Relaxed structures from a DFT study of these cases:
- an O vacancy with added H near the interface of orthorhombic Hf0.5Zr0.5O2(100) on amorphous SiO2
- an O vacancy near the interface of orthorhombic Hf0.5Zr0.5O2(100) on amorphous SiO2

They can include metastable forms and reference structures, such as a clean host or a free molecule. Learned potentials proposed many of the starting structures, and made any amorphous part.

A periodic cell (HHf25O173Si37Zr25, charge +3), relaxed in r2SCAN:
261
Lattice="11.3069 0 0 0.0483 11.343 0 0 0 25.8547" pbc="T T T"
O 2.838 5.941 0.145
O 11.186 10.202 0.052
O 6.725 0.969 0.173
O 4.924 7.591 0.206
O 7.242 8.758 0.249
O 9.295 1.774 0.286
O 0.307 6.689 0.313
O 4.85 4.005 0.427
O 2.441 10.852 0.38
Zr 2.431 1.756 0.924
Zr 9.111 4.016 0.91
Hf 1.067 4.877 0.905
Hf 3.533 9.21 1.022
Zr 4.625 5.768 1.234
Zr 11.275 8.516 1.17
Zr 6.827 10.6 1.278
Hf 10.463 0.514 1.435
Hf 5.915 2.672 1.353
Hf 8.212 7.305 1.369
O 4.255 1.485 1.794
O 10.913 3.589 1.826
O 6.574 6.095 1.848
O 8.798 10.633 1.763
O 1.839 8.371 1.894
O 7.698 3.219 2.427
O 2.036 3.313 2.445
O 5.315 10.009 2.434
O 0.934 0.983 2.485
O 9.897 7.823 2.542
O 8.893 5.503 2.559
O 4.159 7.833 2.632
O 3.245 5.498 2.658
O 11.022 10.136 2.738
O 6.508 0.92 2.762
O 0.715 6.026 2.929
O 5.302 3.878 3.044
O 7.476 8.585 2.965
O 9.792 1.519 3.129
O 3.001 10.633 3.091
Zr 4.595 0.425 3.609
Zr 0.274 2.735 3.599
Zr 7.057 4.996 3.605
Zr 2.42 7.241 3.576
Zr 9.251 9.582 3.711
Hf 5.628 8.505 3.935
Hf 7.967 1.712 4.013
Hf 3.427 3.969 3.981
Hf 10.305 6.184 3.962
Hf 1.246 10.787 4.007
O 3.486 1.879 4.495
O 10.337 4.121 4.516
O 5.829 6.442 4.464
O 1.23 8.688 4.522
O 8.117 11.002 4.582
O 9.581 7.965 5.028
O 0.498 1.175 5.089
O 7.31 3.438 5.063
O 2.766 5.717 5.11
O 5.062 10.25 5.072
O 1.673 3.457 5.223
O 8.469 5.697 5.176
O 3.924 8.005 5.246
O 6.169 1.195 5.332
O 10.702 10.259 5.42
O 4.668 4.141 5.73
O 0.177 6.412 5.712
O 6.973 8.724 5.659
O 9.178 1.88 5.826
O 2.453 10.981 5.779
Zr 4.601 6.248 6.219
Zr 6.846 10.795 6.248
Zr 2.299 1.703 6.287
Zr 9.132 3.959 6.256
Zr 0.09 8.48 6.262
Hf 8.126 7.285 6.492
Hf 5.852 2.781 6.623
Hf 1.406 5.035 6.604
Hf 3.654 9.599 6.604
Hf 10.373 0.507 6.718
O 6.45 6.067 7.079
O 4.148 1.591 7.228
O 10.976 3.895 7.183
O 1.921 8.499 7.162
O 8.607 10.781 7.332
O 9.86 7.885 7.627
O 0.833 1.048 7.69
O 7.62 3.327 7.701
O 3.183 5.568 7.687
O 5.431 10.135 7.739
O 8.826 5.562 7.802
O 4.316 7.878 7.808
O 2.043 3.324 7.908
O 6.512 1.059 7.976
O 7.493 8.326 8.23
O 10.94 10.195 8.15
O 0.79 6.19 8.308
O 5.301 3.853 8.449
O 3.076 10.657 8.472
O 9.752 1.736 8.552
Zr 2.528 7.37 8.842
Zr 0.21 2.83 8.91
Zr 6.999 5.116 8.873
Zr 9.045 9.543 8.906
Zr 4.714 0.535 8.989
Hf 10.258 6.313 9.096
Hf 5.689 8.575 9.194
Hf 7.838 1.862 9.27
Hf 3.48 4.023 9.258
Hf 1.23 10.693 9.329
O 5.736 6.518 9.657
O 1.299 8.655 9.767
O 3.587 1.987 9.899
O 10.279 4.202 9.889
O 0.555 1.183 10.237
O 9.816 8.084 10.185
O 2.788 5.777 10.256
O 8.614 0.109 10.368
O 7.482 3.562 10.426
O 8.435 5.978 10.358
O 3.957 8.129 10.446
O 6.216 1.203 10.542
O 7.473 9.195 10.494
O 5.214 10.246 10.49
O 1.678 3.483 10.583
O 0.071 6.373 10.916
O 11.194 10.23 11.037
O 4.713 4.315 11.107
O 2.591 11.07 11.114
Zr 4.503 6.431 11.449
Zr 2.373 1.671 11.526
Hf 10.294 0.566 11.587
Zr 9.081 4.37 11.587
Hf 8.354 7.661 11.622
Zr 6.809 10.875 11.614
Zr 0.305 8.309 11.668
Hf 1.37 5.186 11.782
O 9.074 2.258 12.124
O 6.477 6.747 12.067
Hf 3.598 9.637 12.204
O 2.108 8.374 12.279
Hf 5.742 3.23 12.443
O 10.981 4.023 12.478
O 0.544 1.492 12.738
O 4.066 1.673 12.786
H 8.422 2.018 12.808
O 3.033 5.951 12.838
O 9.801 8.494 12.784
O 8.903 6.027 12.945
O 7.218 8.935 13.006
O 4.67 7.998 13.138
O 5.25 10.694 13.105
O 6.521 1.428 13.234
O 9.549 11.032 13.173
O 1.962 3.508 13.3
O 7.321 4.232 13.287
Si 0.377 2.936 13.443
O 0.714 6.332 13.432
Si 6.227 7.727 13.405
Si 5.086 0.813 13.797
O 4.593 3.957 13.879
Si 9.962 9.662 13.939
O 2.784 10.291 13.95
O 0.272 9.478 14.139
Si 7.888 5.536 14.162
Si 2.136 6.486 14.18
Si 3.112 3.897 14.528
O 6.79 6.711 14.548
Si 1.786 9.4 14.847
O 11.046 2.868 14.863
O 2.329 7.866 14.935
O 2.558 5.263 15.182
O 9.02 9.47 15.211
O 4.835 1.015 15.377
O 2.866 2.65 15.519
O 8.679 5.203 15.509
O 0.174 0.441 15.918
Si 10.949 1.928 16.18
Si 4.106 2.091 16.409
O 1.632 9.778 16.412
O 9.382 1.827 16.522
O 9.7 7.403 16.577
O 5 3.431 16.655
Si 9.195 8.931 16.741
Si 9.421 5.838 16.834
O 10.767 5 17.114
Si 0.46 10.658 17.084
O 0.497 2.653 17.33
O 7.446 3.253 17.405
O 10.398 9.818 17.359
O 7.781 9.05 17.536
O 3.668 1.518 17.853
Si 8.627 2.285 17.879
Si 6.001 3.747 17.897
Si 11.066 3.811 18.192
O 8.595 5.677 18.184
O 6.065 5.302 18.35
O 0.825 0.03 18.466
O 8.044 0.983 18.613
O 9.704 3.12 18.769
Si 7.064 8.911 19.018
O 5.55 2.786 19.11
Si 7.361 5.884 19.184
O 5.436 8.972 19.188
Si 4.234 1.879 19.362
O 0.713 4.281 19.367
O 7.404 7.439 19.571
O 1.247 6.87 19.675
Si 8.426 0.139 19.941
O 7.697 10.072 19.938
Si 0.294 10.939 19.928
O 0.519 9.356 19.983
O 10.046 11.254 19.99
O 4.659 0.516 20.088
O 3.279 2.672 20.416
Si 1.176 5.416 20.387
O 3.03 8.707 20.407
O 7.521 5.023 20.533
Si 1.49 8.22 20.543
Si 4.634 8.739 20.603
O 2.647 5.12 20.959
O 0.96 0.376 21.13
O 8.04 1.025 21.21
O 5.094 4.35 21.261
O 5.122 7.385 21.354
Si 3.573 3.912 21.456
Si 4.672 0.125 21.67
O 0.164 5.485 21.652
O 5.037 9.898 21.663
Si 6.59 4.594 21.786
O 0.984 7.937 22.067
O 3.255 0.389 22.351
Si 7.237 1.643 22.43
O 7.193 3.247 22.411
Si 1.681 0.592 22.544
O 5.759 1.002 22.481
Si 0.403 6.601 22.802
O 6.488 5.77 22.897
Si 5.427 6.993 22.893
O 3.359 3.646 23.049
O 1.384 2.066 23.153
O 4.061 6.632 23.668
O 10.354 6.71 23.67
O 6.121 8.22 23.721
O 1.233 10.857 23.671
O 8.07 1.281 23.782
O 1.565 6.192 23.839
Si 2.502 2.784 24.113
Si 2.784 6.886 24.647
O 3.312 1.669 24.957
Si 10.163 6.363 25.247
O 2.615 8.412 25.177
Si 5.862 8.627 25.236
Si 7.918 1.795 25.275
Si 1.135 11.03 25.254
O 1.861 3.504 25.481
O 10.668 4.706 25.499
O 7.427 3.3 25.644
O 5.191 10.044 25.662
O 0.589 1.151 25.802
O 8.623 5.809 25.806
O 9.66 7.911 25.849

A periodic cell (HHf25O173Si37Zr25, charge +3), relaxed in r2SCAN:
261
Lattice="11.3069 0 0 0.0483 11.343 0 0 0 25.8547" pbc="T T T"
O 11.181 10.226 0.056
O 6.728 0.988 0.181
O 2.84 5.957 0.164
O 4.929 7.604 0.212
O 7.246 8.777 0.249
O 9.297 1.797 0.288
O 0.308 6.707 0.321
O 4.853 4.024 0.436
O 2.439 10.868 0.385
Zr 2.432 1.78 0.931
Zr 9.11 4.037 0.92
Hf 1.068 4.894 0.91
Hf 3.536 9.227 1.023
Zr 4.63 5.785 1.249
Zr 11.276 8.539 1.173
Zr 6.828 10.615 1.282
Hf 10.464 0.542 1.443
Hf 5.918 2.691 1.365
Hf 8.216 7.327 1.375
O 4.255 1.506 1.795
O 10.913 3.607 1.831
O 8.799 10.662 1.766
O 6.58 6.117 1.855
O 1.84 8.39 1.894
O 7.701 3.241 2.442
O 2.038 3.341 2.447
O 5.311 10.03 2.428
O 0.935 1.012 2.491
O 9.899 7.849 2.545
O 8.898 5.527 2.564
O 4.157 7.858 2.636
O 3.253 5.522 2.674
O 11.027 10.161 2.733
O 6.503 0.944 2.78
O 0.717 6.048 2.936
O 5.308 3.903 3.049
O 7.476 8.617 2.96
O 9.792 1.541 3.142
O 2.999 10.656 3.089
Zr 4.588 0.442 3.612
Zr 0.275 2.765 3.607
Zr 7.061 5.024 3.614
Zr 2.418 7.267 3.583
Zr 9.255 9.615 3.71
Hf 5.631 8.531 3.935
Hf 7.965 1.735 4.031
Hf 3.437 3.993 3.993
Hf 10.309 6.217 3.971
Hf 1.244 10.813 4.01
O 3.488 1.903 4.496
O 10.335 4.153 4.525
O 5.824 6.465 4.46
O 1.234 8.716 4.527
O 8.12 11.028 4.582
O 9.585 8.002 5.031
O 0.505 1.209 5.096
O 7.314 3.472 5.09
O 2.767 5.74 5.118
O 5.066 10.277 5.065
O 1.678 3.485 5.229
O 8.467 5.738 5.175
O 3.929 8.027 5.248
O 6.195 1.221 5.379
O 10.709 10.297 5.399
O 4.685 4.16 5.737
O 0.176 6.442 5.722
O 6.973 8.752 5.653
O 9.178 1.915 5.84
O 2.46 11.012 5.775
Zr 4.601 6.268 6.218
Zr 2.305 1.733 6.285
Zr 9.122 3.998 6.261
Zr 0.081 8.528 6.278
Zr 6.86 10.811 6.269
Hf 8.138 7.331 6.498
Hf 1.402 5.067 6.606
Hf 3.657 9.622 6.595
Hf 10.368 0.534 6.713
Hf 5.879 2.809 6.665
O 6.447 6.121 7.076
O 4.168 1.631 7.221
O 10.972 3.913 7.179
O 1.924 8.524 7.164
O 8.63 10.781 7.31
O 9.86 7.909 7.622
O 0.841 1.063 7.693
O 3.176 5.598 7.694
O 5.422 10.166 7.722
O 7.649 3.357 7.771
O 8.815 5.608 7.788
O 4.31 7.906 7.816
O 2.035 3.348 7.912
O 6.553 1.088 8.082
O 10.954 10.195 8.099
O 7.489 8.396 8.236
O 0.791 6.223 8.323
O 5.279 3.899 8.438
O 3.083 10.709 8.451
O 9.771 1.706 8.583
Zr 2.543 7.382 8.839
Zr 0.202 2.884 8.908
Zr 6.978 5.17 8.865
Zr 9.034 9.606 8.944
Zr 4.73 0.585 8.964
Hf 10.245 6.341 9.085
Hf 5.682 8.609 9.207
Hf 3.467 4.046 9.281
Hf 1.237 10.755 9.258
Hf 7.903 1.953 9.421
O 5.703 6.546 9.658
O 1.311 8.717 9.737
O 10.281 4.294 9.819
O 3.557 1.985 9.904
O 0.578 1.216 10.219
O 9.766 8.093 10.171
O 2.766 5.803 10.264
O 8.559 11.33 10.347
O 8.43 5.993 10.351
O 5.204 10.343 10.417
O 7.292 3.704 10.472
O 3.951 8.158 10.496
O 1.649 3.505 10.592
O 7.37 9.123 10.561
O 6.195 1.349 10.676
O 11.037 10.288 10.877
O 0.04 6.425 10.972
O 4.658 4.281 11.104
O 2.511 11.029 11.155
O 9.101 2.275 11.336
Hf 10.305 0.705 11.441
Zr 2.382 1.667 11.534
Zr 9.063 4.355 11.534
Zr 4.496 6.393 11.46
Zr 0.269 8.411 11.513
Zr 6.738 10.887 11.606
Hf 8.327 7.642 11.652
Hf 1.331 5.198 11.816
O 6.466 6.696 12.074
Hf 3.522 9.578 12.237
Hf 5.875 3.095 12.252
O 1.995 8.326 12.318
O 10.936 3.961 12.485
O 0.482 1.466 12.729
O 9.803 8.631 12.731
O 4.034 1.551 12.77
O 3.02 5.929 12.839
O 8.898 6.045 12.962
O 7.224 8.848 13.101
O 5.199 10.607 13.093
O 6.516 1.298 13.248
O 7.415 4.131 13.219
O 4.649 7.939 13.155
O 1.992 3.433 13.271
O 9.58 11.131 13.334
Si 0.396 2.921 13.447
Si 6.205 7.645 13.435
O 0.731 6.045 13.611
Si 5.064 0.737 13.796
O 4.684 3.802 13.763
H 9.145 0.379 14.004
Si 9.995 9.6 14.012
O 2.769 10.175 14.02
Si 7.887 5.454 14.134
Si 2.17 6.341 14.251
O 0.26 9.441 14.269
Si 3.233 3.783 14.458
O 6.738 6.573 14.548
O 11.089 2.813 14.878
Si 1.791 9.287 14.932
O 2.29 7.744 14.992
O 2.76 5.146 15.188
O 8.996 9.499 15.24
O 4.846 0.905 15.386
O 2.912 2.548 15.457
O 8.683 5.137 15.488
O 0.218 0.394 15.95
Si 11.008 1.891 16.206
Si 4.124 2.008 16.392
O 9.428 1.764 16.515
O 9.663 7.376 16.528
O 1.646 9.694 16.492
O 5.023 3.35 16.62
Si 9.414 5.8 16.801
Si 9.182 8.901 16.763
O 10.771 4.981 17.098
Si 0.475 10.606 17.122
O 0.531 2.643 17.351
O 7.465 3.196 17.376
O 10.4 9.772 17.374
O 7.77 9.034 17.547
O 3.672 1.474 17.849
Si 8.647 2.239 17.863
Si 6.015 3.692 17.861
Si 11.071 3.804 18.188
O 8.598 5.656 18.161
O 6.075 5.25 18.306
O 0.809 0.011 18.492
O 8.065 0.938 18.601
O 9.713 3.091 18.748
Si 7.051 8.889 19.031
O 5.561 2.752 19.088
Si 7.355 5.848 19.153
O 5.427 8.975 19.204
Si 4.238 1.857 19.354
O 0.691 4.291 19.375
O 7.374 7.402 19.547
O 1.244 6.872 19.687
Si 8.417 0.116 19.953
O 0.503 9.349 20.014
O 7.705 10.039 19.951
Si 0.284 10.932 19.96
O 10.037 11.244 20.034
O 4.664 0.507 20.103
O 3.282 2.666 20.396
Si 1.171 5.417 20.396
O 3.022 8.72 20.411
O 7.519 4.997 20.508
Si 1.489 8.219 20.56
Si 4.624 8.744 20.619
O 2.645 5.11 20.951
O 0.958 0.385 21.144
O 8.002 1.017 21.201
O 5.094 4.343 21.237
Si 3.574 3.903 21.442
O 5.108 7.388 21.363
Si 4.668 0.127 21.687
O 0.169 5.485 21.668
O 5.029 9.898 21.684
Si 6.587 4.588 21.768
O 1.002 7.932 22.087
O 3.25 0.399 22.359
Si 7.227 1.643 22.438
O 7.186 3.245 22.405
O 5.75 1.001 22.506
Si 1.677 0.606 22.557
Si 0.412 6.599 22.819
O 6.49 5.767 22.875
Si 5.428 6.989 22.898
O 3.367 3.641 23.036
O 1.38 2.082 23.159
O 4.068 6.625 23.682
O 10.36 6.721 23.678
O 6.127 8.213 23.727
O 1.228 10.872 23.681
O 8.071 1.294 23.787
O 1.573 6.186 23.856
Si 2.505 2.799 24.115
Si 2.79 6.892 24.659
O 3.31 1.684 24.961
O 2.622 8.421 25.175
Si 5.865 8.638 25.238
Si 7.92 1.814 25.28
Si 10.164 6.38 25.256
Si 1.133 11.051 25.263
O 1.866 3.526 25.479
O 10.668 4.723 25.507
O 7.427 3.319 25.651
O 5.193 10.056 25.656
O 0.591 1.174 25.808
O 8.623 5.829 25.811
O 9.662 7.93 25.851

A periodic cell (HHf25O173Si37Zr25, charge +3), relaxed in r2SCAN:
261
Lattice="11.3069 0 0 0.0483 11.343 0 0 0 25.8547" pbc="T T T"
O 9.67 7.919 0.004
O 11.191 10.217 0.055
O 6.738 0.979 0.188
O 2.846 5.949 0.16
O 4.93 7.603 0.217
O 9.305 1.784 0.288
O 0.315 6.694 0.325
O 7.251 8.764 0.261
O 2.447 10.861 0.381
O 4.857 4.01 0.451
Zr 2.448 1.767 0.928
Zr 9.123 4.022 0.927
Hf 1.077 4.883 0.914
Hf 3.54 9.223 1.034
Zr 4.64 5.781 1.241
Zr 11.291 8.529 1.17
Zr 6.843 10.608 1.285
Hf 10.476 0.529 1.442
Hf 5.932 2.679 1.375
Hf 8.228 7.314 1.384
O 4.271 1.486 1.796
O 10.928 3.594 1.838
O 8.813 10.644 1.769
O 6.588 6.103 1.865
O 1.851 8.374 1.906
O 5.338 10.013 2.444
O 0.953 0.997 2.491
O 7.718 3.226 2.452
O 2.059 3.326 2.453
O 9.92 7.835 2.549
O 8.909 5.515 2.576
O 4.172 7.848 2.648
O 3.278 5.508 2.678
O 11.043 10.148 2.736
O 6.517 0.93 2.785
O 0.737 6.031 2.942
O 7.496 8.589 2.98
O 9.808 1.525 3.143
O 5.331 3.877 3.067
O 3.017 10.637 3.079
Zr 4.608 0.418 3.61
Zr 0.301 2.745 3.607
Zr 7.074 5.008 3.625
Zr 2.437 7.248 3.59
Zr 9.271 9.6 3.715
Hf 5.647 8.512 3.949
Hf 7.982 1.72 4.034
Hf 3.46 3.982 3.999
Hf 10.326 6.207 3.972
Hf 1.262 10.799 4.009
O 3.517 1.887 4.495
O 10.363 4.141 4.529
O 5.841 6.447 4.478
O 1.255 8.702 4.531
O 8.132 11.01 4.585
O 9.603 7.988 5.038
O 0.532 1.189 5.095
O 7.339 3.459 5.106
O 2.79 5.722 5.127
O 5.087 10.262 5.079
O 1.7 3.466 5.222
O 8.492 5.723 5.193
O 3.947 8.011 5.266
O 6.222 1.211 5.391
O 10.73 10.281 5.405
O 0.199 6.428 5.721
O 6.989 8.733 5.673
O 9.201 1.899 5.826
O 4.704 4.135 5.756
O 2.493 10.992 5.77
Zr 9.16 3.974 6.248
Zr 4.618 6.25 6.235
Zr 2.359 1.709 6.267
Zr 0.11 8.514 6.269
Zr 6.872 10.802 6.278
Hf 8.153 7.32 6.509
Hf 1.412 5.042 6.61
Hf 3.684 9.611 6.621
Hf 10.38 0.521 6.719
Hf 5.911 2.791 6.689
O 6.479 6.098 7.088
O 4.202 1.595 7.236
O 11.004 3.865 7.197
O 1.94 8.531 7.18
O 8.642 10.774 7.303
O 9.883 7.919 7.626
O 0.882 1.033 7.682
O 3.185 5.582 7.701
O 7.697 3.351 7.803
O 8.87 5.589 7.83
O 4.339 7.888 7.829
O 5.455 10.152 7.752
O 2.099 3.305 7.879
O 6.563 1.083 8.111
O 10.952 10.203 8.128
O 0.802 6.212 8.31
O 7.513 8.368 8.263
O 5.308 3.899 8.447
O 9.797 1.721 8.547
O 3.11 10.672 8.481
Zr 2.558 7.374 8.848
Zr 0.341 2.724 8.878
Zr 6.988 5.169 8.883
Zr 4.749 0.557 9.012
H 9.609 4.089 9.003
Zr 9.033 9.624 8.963
Hf 10.283 6.449 9.085
Hf 5.702 8.61 9.238
Hf 3.496 4.035 9.284
Hf 1.246 10.674 9.307
Hf 7.928 1.913 9.456
O 10.241 4.235 9.726
O 5.737 6.54 9.682
O 1.288 8.643 9.76
O 3.576 1.984 9.916
O 0.61 1.143 10.228
O 9.774 8.122 10.198
O 2.775 5.788 10.26
O 8.581 11.324 10.295
O 8.489 5.952 10.386
O 1.618 3.49 10.54
O 7.291 3.692 10.497
O 3.97 8.144 10.49
O 5.244 10.324 10.482
O 7.4 9.127 10.586
O 6.226 1.32 10.724
O 0.035 6.386 10.935
O 11.116 10.25 10.934
O 4.645 4.275 11.104
O 2.565 11.016 11.145
O 9.13 2.271 11.315
Zr 2.36 1.633 11.531
Zr 4.497 6.389 11.472
Hf 10.245 0.614 11.565
Zr 8.973 4.332 11.648
Zr 0.265 8.375 11.623
Hf 8.329 7.626 11.667
Zr 6.799 10.875 11.703
Hf 1.345 5.19 11.787
O 6.464 6.669 12.1
Hf 3.564 9.587 12.245
Hf 5.83 3.078 12.289
O 2.045 8.332 12.297
O 10.922 3.972 12.425
O 0.486 1.477 12.729
O 4.004 1.555 12.791
O 3.008 5.939 12.832
O 9.784 8.501 12.78
O 8.874 6.013 13.008
O 7.205 8.837 13.102
O 5.221 10.618 13.142
O 9.454 11.039 13.115
O 4.647 7.93 13.165
O 6.469 1.345 13.298
O 1.959 3.474 13.252
O 7.397 4.121 13.251
Si 0.368 2.936 13.42
O 0.699 6.143 13.517
Si 6.199 7.631 13.453
Si 5.033 0.751 13.834
O 4.641 3.84 13.768
Si 9.912 9.692 13.917
O 2.758 10.218 13.988
O 0.227 9.523 14.119
Si 7.863 5.45 14.188
Si 2.127 6.403 14.213
Si 3.184 3.833 14.457
O 6.712 6.569 14.581
O 11.05 2.877 14.847
Si 1.72 9.352 14.861
O 2.226 7.804 14.952
O 2.678 5.199 15.166
O 8.992 9.515 15.204
O 4.786 0.935 15.416
O 2.873 2.607 15.464
O 8.66 5.137 15.534
O 0.153 0.446 15.925
Si 10.946 1.944 16.172
Si 4.078 2.058 16.407
O 1.557 9.739 16.422
O 9.38 1.854 16.513
O 9.634 7.404 16.529
O 4.991 3.392 16.636
Si 9.148 8.938 16.722
Si 9.4 5.837 16.829
O 10.766 5.034 17.122
Si 0.409 10.654 17.088
O 0.497 2.679 17.315
O 7.433 3.249 17.418
O 10.344 9.818 17.368
O 7.732 9.052 17.515
O 3.619 1.527 17.863
Si 8.629 2.295 17.877
Si 5.979 3.734 17.884
Si 11.067 3.831 18.185
O 8.58 5.685 18.183
O 6.044 5.294 18.329
O 0.778 0.031 18.467
O 8.064 0.983 18.608
O 9.706 3.136 18.762
Si 7.033 8.917 19.005
O 5.517 2.79 19.104
Si 7.334 5.885 19.167
O 5.408 8.989 19.192
Si 4.202 1.886 19.364
O 0.713 4.295 19.365
O 7.364 7.44 19.551
O 1.241 6.883 19.684
Si 8.411 0.139 19.944
O 7.68 10.073 19.922
Si 0.275 10.945 19.941
O 0.508 9.363 19.999
O 10.027 11.247 20.039
O 4.638 0.527 20.094
O 3.256 2.68 20.427
Si 1.173 5.426 20.39
O 3.017 8.727 20.426
O 7.5 5.03 20.52
Si 1.481 8.23 20.557
Si 4.621 8.757 20.615
O 2.644 5.134 20.963
O 0.956 0.392 21.129
O 8.001 1.029 21.203
O 5.085 4.352 21.262
O 5.111 7.403 21.364
Si 3.563 3.922 21.46
Si 4.662 0.141 21.676
O 0.165 5.489 21.66
O 5.035 9.915 21.672
Si 6.581 4.604 21.781
O 0.981 7.942 22.081
O 3.245 0.399 22.359
Si 7.222 1.657 22.433
O 7.19 3.261 22.411
Si 1.672 0.605 22.546
O 5.74 1.024 22.493
Si 0.406 6.603 22.813
O 6.484 5.781 22.891
Si 5.426 7.006 22.899
O 3.352 3.66 23.054
O 1.377 2.078 23.16
O 4.064 6.644 23.683
O 10.357 6.709 23.681
O 6.126 8.227 23.732
O 1.225 10.871 23.674
O 8.062 1.298 23.785
O 1.569 6.197 23.851
Si 2.499 2.793 24.117
Si 2.786 6.894 24.661
O 3.314 1.678 24.957
O 2.614 8.419 25.193
Si 5.87 8.637 25.246
Si 7.925 1.808 25.281
Si 10.17 6.368 25.26
Si 1.14 11.044 25.257
O 1.868 3.514 25.488
O 10.676 4.71 25.513
O 7.434 3.311 25.664
O 5.202 10.054 25.673
O 0.6 1.165 25.811
O 8.633 5.816 25.823
